Calculated properties

Ag2SiTe3 (Imm2) | PET-OMat-S (machine-learned potential) | ΔHf: -0.07 eV/atom